Computed values

HSE06 ΔSCF run on amorphous Al2O3 on an amorphous InGaZn4O7 substrate, added N atom (bonded to 4 Al at 1.78 to 2.14 Å; 5.3 Å into the amorphous Al2O3 from the interface) at an O vacancy with added N (charge -1; 5.3 Å into the amorphous Al2O3 from the interface) in a stack (remark: atoms' shifts narrowly missed their lab check; one small model of the interface) finished: core-level N 1s binding energy (on a scale that puts the mean O 1s line of the amorphous Al2O3 at 531 eV, calibrated to one measured line of each element) = 395.57 eV
HSE06 ΔSCF on r2SCAN+rVV10 geometries run on bare TiO2 anatase (101) surface, N atom (bonded to 3 F, and to Ti of the surface) of intact adsorbed NF3, adsorbate coverage of 0.86 per nm² (remark: its lab check passed, but had no case like this; at best metastable, as a reacted form is lower; less sure, as electrons probably drifted into a level that the hole pulls down) finished: N 1s core-level binding energy (CLBE, from the surface's pre-adsorption vacuum level, aligned to one measured peak) = 413.73 eV
HSE06 ΔSCF on r2SCAN+rVV10 geometries run on a-Al2O3 (7.2 OH/nm²), N atom (in C16H41N4Ta; bonded to H, 2 C and Ta) of reacted Ta(NtBu)(NEt2)3 (turned into C16H41N4Ta (with H2 from the slab, on O)), adsorbate coverage of 0.45 per nm² (remark: its lab check passed, but had no case like this; one small patch, and a learned potential made the glass; the surface is metastable, as it has a lower form; other products may be lower) finished: N 1s core-level binding energy (CLBE, from the surface's pre-adsorption vacuum level, aligned to one measured peak) = 405.03 eV
PBEsol ΔSCF on r2SCAN+rVV10 geometries run on OH-terminated α-cristobalite SiO2(101) bearing 4.9 single Si–OH groups per square nanometer, N atom (in C12H31GaN3; bonded to 2 C and Ga) of reacted Ga(NEt2)3 (turned into C12H31GaN3 (with H from the slab, on O)), adsorbate coverage of 0.61 per nm² (remark: its lab check passed, but had no case like this; other products may be lower) finished: N 1s core-level binding energy (CLBE, from the surface's pre-adsorption vacuum level, aligned to one measured peak) = 403.25 eV
r2SCAN ΔSCF on r2SCAN+rVV10 geometries run on bare Ge(100), with buckled dimers (p(2×2)), N atom (in C6H18HfN3; bonded to 2 C and Hf, and to Ge of the surface) of the adsorbed product of the step Hf(NMe2)3* → Hf(NMe2)2* + NMe2* (earlier: Hf(NMe2)4 dissociates at its bond to NMe2), coverage 0.78 per nm² (remark: its lab check passed, but had no case like this; the product may have lower forms) finished: N 1s core-level binding energy (CLBE, from the surface's pre-adsorption vacuum level, aligned to one measured peak) = 404.27 eV
PBEsol ΔSCF on r2SCAN+rVV10 geometries run on β-Si3N4 (0001) with surface densities of 6.0 nm⁻² for NH2 and 6.0 nm⁻² for NH, N atom (in Cl3H5HfN3Ti; bonded to 2 H, Ti and Hf) of the adsorbed product of the step Hf-N-H* + TiCl4 → Hf-N-TiCl3* + HCl (earlier: HfCl4 binds at N-H and loses Cl as HCl, then NH3 replaces the grafted group's Cl with NH2, releasing HCl (three times)), adsorbate coverage of 0.67 per nm² (remark: its lab check passed, but had no case like this; the product may have lower forms) finished: N 1s core-level binding energy (CLBE, from the surface's pre-adsorption vacuum level, aligned to one measured peak) = 401.57 eV, ΔBE(N 1s) vs. the substrate peak = 1.01 eV
PBEsol ΔSCF on HSE06 geometries run on bilayer model 2 of a-SiO2 on top of a-InGaZnO4, added N atom (bonded to 1 O at 1.45 Å, 1 Ga at 1.91 Å, 1 Zn at 1.96 Å and 1 In at 2.17 Å; 2.2 Å into the amorphous InGaZnO4 from the interface) at an O vacancy with added N (charge +1; 2.2 Å into the amorphous InGaZnO4 from the interface) in a stack (remark: atoms' shifts narrowly missed their lab check; one small model of the interface; includes a wider rearrangement of the stack; atoms move off their sites) finished: N 1s BE vs. amorphous InGaZnO4 VBM (calibrated to one measured line) = 397.34 eV
r2SCAN ΔSCF on r2SCAN+rVV10 geometries run on clean C54-TiSi2(001), N atom (bonded to H, C and Si, and to Si of the surface) of intact adsorbed SiH2(NHtBu)2, adsorbate coverage of 0.64 per nm² (remark: its lab check passed, but had no case like this; the thin slab distorts; the surface is metastable, as it has a lower form; at best metastable, as a reacted form is lower) finished: N 1s binding energy (referenced to the Fermi level, calibrated to one measured line) = 399.14 eV
r2SCAN ΔSCF on HSE06 geometries run on amorphous HfO2 on an amorphous In2O3 substrate, added N atom (bonded to 3 Hf at 2.12 to 2.24 Å and 1 In at 2.20 Å; at the interface) at an O vacancy with added N (charge -1; at the interface) in a stack (remark: atoms' shifts narrowly missed their lab check; one small model of the interface) finished: N 1s BE vs. amorphous In2O3 VBM (calibrated to one measured line) = 393.26 eV
PBEsol ΔSCF on r2SCAN+rVV10 geometries run on amorphous Si2N2O with 1.7 NH2, 3.4 OH and 3.4 NH per nm², surface N atom (bonded to 2 H and Si, and to Hf of the adsorbate; donating an H bond to O; 0.5 Å below the adsorbate-free surface's top heavy atom; one of 2 alike) beside intact adsorbed HfF4, coverage 0.85 per nm² (remark: its lab check passed, but had no case like this; one small patch, and a learned potential made the glass; the surface is metastable, as it has a lower form) finished: N 1s core-level binding energy (CLBE, from the surface's pre-adsorption vacuum level, aligned to one measured peak) = 404.14 eV, ΔBE(N 1s) vs. the substrate peak = 1.85 eV
RPBE ΔSCF on r2SCAN+rVV10 geometries run on (111)-oriented TiN with one NH on every N site of the next growth layer, surface N atom (bonded to H, and to C of the adsorbate; accepting 2 H bonds from N; 2.0 Å above the adsorbate-free surface's top heavy atom) beside reacted CO2 (turned into CHNO2 (with NH from the slab, on Ti)), adsorbate coverage of 1.08 per nm² (remark: its lab check passed, but had no case like this; an idealized termination; other products may be lower; the hole is probably overscreened in this small cell) finished: N 1s binding energy (referenced to the Fermi level, calibrated to one measured line) = 397.53 eV, ΔBE(N 1s) vs. the substrate peak = 0.31 eV
PBEsol ΔSCF on r2SCAN+rVV10 geometries run on a-HfO2 (6.7 OH/nm²), N atom (bonded to 2 C and Mo; accepting an H bond from O) of intact adsorbed Mo(NMe2)4, adsorbate coverage of 0.84 per nm² (remark: its lab check passed, but had no case like this; one small patch, and a learned potential made the glass; a lower magnetic state wasn't used; at best metastable, as a reacted form is lower) finished: N 1s core-level binding energy (CLBE, from the surface's pre-adsorption vacuum level, aligned to one measured peak) = 402.38 eV
HSE06 ΔSCF on r2SCAN+rVV10 geometries run on bare AlN(10-10), surface N atom (bonded to 3 Al, and to Cl of the adsorbate; level with the adsorbate-free surface's top heavy atom) beside reacted Cl2 (split into Cl (on Al) and Cl (on N)), coverage 1.08 per nm² (remark: its lab check passed, but had no case like this; other products may be lower; less sure, as electrons probably drifted into a level that the hole pulls down) finished: N 1s core-level binding energy (CLBE, from the surface's pre-adsorption vacuum level, aligned to one measured peak) = 403.56 eV, ΔBE(N 1s) vs. the substrate peak = 2.44 eV
r2SCAN ΔSCF on r2SCAN+rVV10 geometries run on pristine GaN(10-10), surface N atom (bonded to 3 Ga, and to O of the adsorbate; 0.1 Å below the adsorbate-free surface's top heavy atom) beside intact adsorbed O2, adsorbate coverage of 1.01 per nm² (remark: its lab check passed, but had no case like this) finished: N 1s core-level binding energy (CLBE, from the surface's pre-adsorption vacuum level, aligned to one measured peak) = 403.20 eV, ΔBE(N 1s) vs. the substrate peak = 1.41 eV, N 1s initial-state shift vs. the substrate line = 0.87 eV, core-hole screening contribution to the N 1s BE shift relative to the substrate signal = 0.54 eV
PBEsol ΔSCF on r2SCAN+rVV10 geometries run on clean Cu(111), N atom (bonded to 2 C and As; one of 2 alike) of intact adsorbed As(NMe2)3, adsorbate coverage of 1.14 per nm² (remark: its lab check passed, but had no case like this; the hole is probably overscreened in this small cell) finished: N 1s binding energy (referenced to the Fermi level, calibrated to one measured line) = 398.98 eV
HSE06 ΔSCF on r2SCAN+rVV10 geometries run on pristine p(2×2)-reconstructed Si(100) with buckled dimers, N atom (in C8H21N2Si; bonded to H, C and Si) of reacted SiH2(NHtBu)2 (split into C8H21N2Si (on Si) and H (on Si)), adsorbate coverage of 0.42 per nm² (remark: its lab check passed, but had no case like this; other products may be lower) finished: N 1s core-level binding energy (CLBE, from the surface's pre-adsorption vacuum level, aligned to one measured peak) = 403.86 eV